DFT results

- cubic Mo (Im-3m), B-F pair, with B interstitial and F substituting off-center for Mo,, 108-atom host supercell: PBEsol on rescaled r²SCAN geometries (remark: not checked against measurements; may include binding to the vacancy beside F; the interaction reaches far, so further shells and periodic images may matter) binding energy of the lowest-energy configuration found (positive = attractive) 2.013 eV
- hexagonal Ru (P6₃/mmc), Mo_Ru-C_i pair, 96-site supercell, pair separation 2.06 Å, 4 common host neighbors, C coordinated by 5 Ru: r²SCAN (remark: not checked against measurements) binding energy E_b (positive values indicate an attractive interaction) 0.206 eV